First-principles data

- TiNbGe2Si2 in F222: r²SCAN+SOC density of states within about 0.2 eV of the Fermi energy 0.274 states/eV per atom
- CoPt2 in I4/mmm, -1% biaxial strain in the (001) plane: GGA-PBEsol density of states within about 0.2 eV of the Fermi energy 0.891 states/eV per atom, mean Fermi speed 4.570 10⁵ m/s, spin polarization P close to the Fermi level -43.53 %, max. atomic spin moment ms 1.924 Bohr magnetons, mean biaxial stress (tension positive) -4.427 GPa
- Sn₆AuCu₃ in R3̄m: r²SCAN density of states within about 0.2 eV of the Fermi energy 0.389 states/eV per atom
- TaSiGe in P3₁12, -2.4% uniaxial strain along [0001], other dimensions held: MS-PBEl density of states within about 0.2 eV of the Fermi energy 0.327 states/eV per atom
- Ir₃SmB in Pm3̄m, -1.5% biaxial strain in the (001) plane: PBEsol+U+SOC density of states within about 0.2 eV of the Fermi energy 0.506 states/eV per atom, max. atomic spin moment ms 4.919 Bohr magnetons, largest orbital moment magnitude on any atom 1.943 Bohr magnetons
- Pb₂RhHf₆ in P6̄2m, -1% uniaxial strain along [0001]: GGA-PBEsol density of states within about 0.2 eV of the Fermi energy 0.796 states/eV per atom, σ_uniaxial (tensile > 0) -0.965 GPa
- PdCoNiAuIn6 in Pm: TM density of states within about 0.2 eV of the Fermi energy 0.362 states/eV per atom
- ZnMgCaSi₂ in I4̄m2: mBEEF density of states within about 0.2 eV of the Fermi energy 0.196 states/eV per atom
- Ta6IrRh in Pm-3: HISS+SOC density of states within about 0.2 eV of the Fermi energy 0.259 states/eV per atom
- Al₅Ru₂Ta in I4/mmm, at 6 GPa: GGA-PBEsol density of states within about 0.2 eV of the Fermi energy 0.628 states/eV per atom, Voigt–Reuss–Hill shear modulus 95.69 GPa, Young's modulus (Voigt–Reuss–Hill average) 242.8 GPa, second-order elastic constant C11 311.1 GPa, second-order elastic constant C12 77.73 GPa, second-order elastic constant C13 141.1 GPa
- Hf3Ti3CoSeS in P-6, +0.8% biaxial strain in the (0001) plane: r²SCAN density of states within about 0.2 eV of the Fermi energy 0.548 states/eV per atom, energy difference ΔE with respect to the unstrained lattice 1.761 meV atom⁻¹, mean biaxial stress (tension positive) 1.899 GPa
- trigonal barium silicide in P3̄m1, -0.8% uniaxial strain along [11-20]: GGA-PBEsol density of states within about 0.2 eV of the Fermi energy 0.360 states/eV per atom, mean Fermi speed 6.006 10⁵ m/s, energy difference ΔE with respect to the unstrained lattice 0.464 meV atom⁻¹, σ_uniaxial (tensile > 0) -0.737 GPa
- Pd5Ag2As in I4/mmm, -0.75% biaxial strain in the (110) plane: r²SCAN-L density of states within about 0.2 eV of the Fermi energy 0.479 states/eV per atom
- Cu₂GeTe₃ (copper germanium telluride) in Imm2, -0.5% uniaxial strain along [001]: DFT-LDA density of states within about 0.2 eV of the Fermi energy 0.183 states/eV per atom
- HgNa in Pm3̄m: WC density of states within about 0.2 eV of the Fermi energy 0.414 states/eV per atom, mean Fermi speed 10.60 10⁵ m/s
- Hf₂C in P3̄m1: HSE density of states within about 0.2 eV of the Fermi energy 0.493 states/eV per atom, mean Fermi speed 4.287 10⁵ m/s
- CaAl2Sb2 in R-3m: N12 density of states within about 0.2 eV of the Fermi energy 0.077 states/eV per atom
- MnNi3Pd in I4mm: HSEsol density of states within about 0.2 eV of the Fermi energy 0.251 states/eV per atom, spin polarization P close to the Fermi level -17.25 %, max. atomic spin moment ms 3.880 Bohr magnetons
- Pd₂TiZrSi₄ in Pm, -1.5% biaxial strain in the (001) plane: DFT-LDA density of states within about 0.2 eV of the Fermi energy 0.445 states/eV per atom
- CoIrVGe in P4mm: WC density of states within about 0.2 eV of the Fermi energy 1.328 states/eV per atom, mean Fermi speed 1.992 10⁵ m/s
- TaCa₃O₆ in C2/m, +4.5% biaxial strain in the (100) plane: AM05 density of states within about 0.2 eV of the Fermi energy 0.867 states/eV per atom, energy difference ΔE with respect to the unstrained lattice 32.42 meV atom⁻¹, mean biaxial stress (tension positive) 8.377 GPa
- Al₆ScMg in P4/mmm, +1% biaxial strain in the (001) plane, other dimensions held: rev-vdW-DF2 density of states within about 0.2 eV of the Fermi energy 0.436 states/eV per atom, energy difference ΔE with respect to the unstrained lattice 2.001 meV atom⁻¹, mean biaxial stress (tension positive) 1.716 GPa
- BaMgAl3 in I-4m2: HSE density of states within about 0.2 eV of the Fermi energy 0.285 states/eV per atom, Voigt–Reuss–Hill shear modulus 37.74 GPa, Young's modulus (Voigt–Reuss–Hill average) 89.53 GPa, second-order elastic constant C11 83.43 GPa, second-order elastic constant C12 27.50 GPa, second-order elastic constant C13 28.78 GPa
- SrMg6Al2 in P4/mmm: TM (remark: doubtful) density of states within about 0.2 eV of the Fermi energy 0.385 states/eV per atom
- Pt₅Ir in C2/m, at 16 GPa: OFR2 density of states within about 0.2 eV of the Fermi energy 1.475 states/eV per atom
- Bi₂Hf₆As in P6̄2m, on the lattice of Hf6Sb2As: r²SCAN+SOC density of states within about 0.2 eV of the Fermi energy 0.650 states/eV per atom
- Ru₃ScZr₂ in Immm: GGA-PBEsol density of states within about 0.2 eV of the Fermi energy 0.684 states/eV per atom
- CoTaScSi₂ in C2/m: TPSS density of states within about 0.2 eV of the Fermi energy 0.656 states/eV per atom
- Pd₄CrW in P4/mmm: AM05 (remark: not the ground state; doubtful) density of states within about 0.2 eV of the Fermi energy 0.952 states/eV per atom
- Ti2Mn4Al3 in P-3m1: GGA-PBEsol density of states within about 0.2 eV of the Fermi energy 0.571 states/eV per atom, spin polarization P close to the Fermi level -89.16 %, max. atomic spin moment ms 1.466 Bohr magnetons, MCA energy (positive for easy-axis anisotropy) 0.024 meV atom⁻¹, magnetocrystalline anisotropy energy density (positive for an easy axis) 0.298 MJ/m³, local orbital moment on the most magnetic species 0.027 Bohr magnetons
- Sn₂Rh in I4/mcm, +2% biaxial strain in the (001) plane, other dimensions held: AM05 density of states within about 0.2 eV of the Fermi energy 0.409 states/eV per atom
- CdPt₄U in F4̄3m: GGA-PBEsol (remark: not the ground state) density of states within about 0.2 eV of the Fermi energy 1.587 states/eV per atom, spin polarization P close to the Fermi level 60.04 %, max. atomic spin moment ms 1.626 Bohr magnetons, Voigt–Reuss–Hill shear modulus 90.48 GPa, Young's modulus (Voigt–Reuss–Hill average) 235.7 GPa, second-order elastic constant C11 287.3 GPa